Computed values

Formula, Space group, Case, Functional, Electronic density of states near the Fermi level (within about 0.4 eV) [states/eV per atom]
orthorhombic lanthanum aluminum germanide La₂Al₂Ge, "Cmcm, No. 63", "neutral Al vacancy (next to 1 Al and 2 Ge), 30-atom cell", r2SCAN, 0.645
cubic vanadium tungsten silicide V₆WSi, "Pm3̄, No. 200", "neutral Si vacancy, 32-atom cell", PBEsol, 1.088